| Crystal | Symmetry | System | Method | Result |
|---|---|---|---|---|
| Mg₂Zn₃SeS₄ | I4̄m2 | - | r²SCAN | electronic permittivity by r2SCAN 4.81 |
| YZr₃N₄ | R3̄m | spin-orbit: if heavy | r2SCAN with the coupling to phonons | Sommerfeld coefficient γ in r2SCAN, with any correction for spin-orbit coupling 9.49 mJ/(mol K²) |
| Hf₃GeO₈ | I4̄2m | - | r2SCAN, harmonic | lowest optical phonon at Γ (negative if imaginary) by r2SCAN 89 cm⁻¹; highest phonon at Γ without the LO shift by r2SCAN 772 cm⁻¹; lowest phonon among the waves that double the cell (negative if imaginary) by r2SCAN 27 cm⁻¹; most imaginary phonon (negative, or 0 if there is none) by r2SCAN 0 cm⁻¹; top of the phonon spectrum by r2SCAN 805 cm⁻¹; mean phonon frequency by r2SCAN 387 cm⁻¹ |
| In₃Se₂S₂ (201) | C2/m | - | r²SCAN | surface energy 0.20 J/m² |